initially bare Al(110), then modified (added F: 1.1 per nm²), recoil ejection of AlF from the surface, kick along the outward normal to the group AlF as a whole, which has 7 Al-Al bonds to the surface and whose Al lies 1.68 Å below the highest atom, 0.90 nm² cell at 0 K, one trajectory after a recoil of 2.492 eV; r²SCAN molecular dynamics; surface-normal KE of AlF at 16.52 fs: 2.15 eV; surface-normal KE of AlF at 35.39 fs: 1.52 eV; surface-normal KE of AlF at 58.28 fs: 0.97 eV; surface-normal KE of AlF at 84.43 fs: 0.61 eV; surface-normal KE of AlF at 120.39 fs: 0.36 eV